- SnSc4O (C2/c, no. 15): r2SCAN nearest neighbours (Sc–O) 2.21 Å, nearest neighbours (Sc–Sn) 3.00 Å
- Cs2TiO8P2 (Pnma, no. 62): r2SCAN nearest neighbours (P–O) 1.49 Å, nearest neighbours (Ti–O) 1.65 Å, nearest neighbours (Cs–O) 3.00 Å
- SnGaKS4 (P-1, no. 2): r2SCAN+rVV10 nearest neighbours (Ga–S) 2.25 Å, nearest neighbours (Sn–S) 2.36 Å, nearest neighbours (K–S) 3.16 Å
- MoUSrO6 (C2/c, no. 15): r2SCAN+U nearest neighbours (Mo–O) 1.95 Å, nearest neighbours (U–O) 2.05 Å, nearest neighbours (Sr–O) 2.54 Å
- MoWBiNaO8 (I-4, no. 82): r2SCAN nearest neighbours (Mo–O) 1.78 Å, nearest neighbours (W–O) 1.79 Å, nearest neighbours (Bi–O) 2.45 Å, nearest neighbours (Na–O) 2.48 Å
- C18H14O2 (P-1, no. 2): r2SCAN+rVV10 nearest neighbours (H–O) 1.00 Å, nearest neighbours (C–H) 1.08 Å, nearest neighbours (C–O) 1.25 Å, nearest neighbours (C–C) 1.37 Å
- Mo3Ta4 (I4/mmm, no. 139): r2SCAN nearest neighbours (Ta–Mo) 2.76 Å
- NiMoZr2 (P4/mmm, no. 123): r2SCAN nearest neighbours (Zr–Ni) 2.83 Å, nearest neighbours (Zr–Mo) 2.84 Å
- UThMgO6 (P-31c, no. 163): r2SCAN nearest neighbours (U–O) 2.08 Å, nearest neighbours (Mg–O) 2.10 Å, nearest neighbours (Th–O) 2.35 Å
- Pt12RuMg3 (P4/mmm, no. 123): r2SCAN nearest neighbours (Mg–Pt) 2.76 Å, nearest neighbours (Pt–Pt) 2.77 Å, nearest neighbours (Ru–Pt) 2.77 Å
- RbGeSbS4 (P2_1/c, no. 14): r2SCAN+rVV10 nearest neighbours (Ge–S) 2.16 Å, nearest neighbours (Sb–S) 2.50 Å, nearest neighbours (Rb–S) 3.27 Å
- BaAg2S2 (I4/mmm): r2SCAN nearest neighbours (Ag–S) 2.68 Å, nearest neighbours (Ba–S) 3.34 Å
- In3ICl2 (I4/mmm, no. 139): r2SCAN+rVV10 nearest neighbours (In–Cl) 3.12 Å, nearest neighbours (In–I) 3.28 Å
- Sn2Cs2Se3 (P-1, no. 2): r2SCAN+rVV10 nearest neighbours (Sn–Se) 2.68 Å, nearest neighbours (Cs–Se) 3.56 Å
- UGa2SrBr8 (P2/m, no. 10): r2SCAN+U nearest neighbours (U–Br) 2.72 Å, nearest neighbours (Ga–Br) 2.86 Å, nearest neighbours (Sr–Br) 3.04 Å
- Pt4Co (R-3m, no. 166): r2SCAN nearest neighbours (Co–Pt) 2.60 Å, nearest neighbours (Pt–Pt) 2.73 Å
- C12H10BrCuN6 (P-1, no. 2): r2SCAN+rVV10 nearest neighbours (N–H) 1.02 Å, nearest neighbours (C–H) 1.08 Å, nearest neighbours (C–N) 1.32 Å, nearest neighbours (C–C) 1.39 Å, nearest neighbours (Cu–N) 1.96 Å, nearest neighbours (H–Br) 2.25 Å
- C15HClF10N2O2 (Cmc2_1, no. 36): r2SCAN+rVV10 nearest neighbours (C–H) 1.09 Å, nearest neighbours (C–O) 1.21 Å, nearest neighbours (C–F) 1.33 Å, nearest neighbours (C–N) 1.37 Å, nearest neighbours (C–C) 1.38 Å, nearest neighbours (C–Cl) 1.81 Å
- ZrPdAl5 (P4/mmm): r2SCAN nearest neighbours (Pd–Al) 2.53 Å, nearest neighbours (Al–Al) 2.80 Å, nearest neighbours (Zr–Al) 2.88 Å
- Pu2O2Cl5 (Cmmm, no. 65): r2SCAN+U nearest neighbours (Pu–O) 2.05 Å, nearest neighbours (Pu–Cl) 2.71 Å
- C4H10Cl2S2Zn (P21/c): r2SCAN+rVV10 nearest neighbours (C–H) 1.09 Å, nearest neighbours (C–S) 1.80 Å, nearest neighbours (Zn–Cl) 2.21 Å
- Ce2PICl (P3m1, no. 156): r2SCAN+rVV10 nearest neighbours (Ce–Cl) 2.91 Å, nearest neighbours (Ce–P) 2.91 Å, nearest neighbours (Ce–I) 3.23 Å
- Ir7Sc3Si4 (C2/m, no. 12): r2SCAN nearest neighbours (Ir–Si) 2.31 Å, nearest neighbours (Sc–Si) 2.76 Å, nearest neighbours (Sc–Ir) 2.85 Å
- Sr5O13As3 (P6_3/m, no. 176): r2SCAN nearest neighbours (As–O) 1.69 Å, nearest neighbours (Sr–O) 2.50 Å